DFT results

[r2SCAN+D3(BJ)] rhombohedral cadmium metastannate, Ge at the O position (Ge_{O}), substituted fraction x = 1/24: substitution energy = 6.83 eV